r2SCAN gives the (010) face of Pt$_{2}$CoK$_{2}$S$_{4}$ (C2/m, monoclinic) a surface energy of 0.11 J/m².
r2SCAN gives LaCoN (P42/mmc) a density of 7.05 g/cc, a formation energy with respect to competing phases of 172 meV per atom, a cohesion energy of 5.33 eV/atom and a DOS at E$_{F}$ of 0.26 per eV per atom.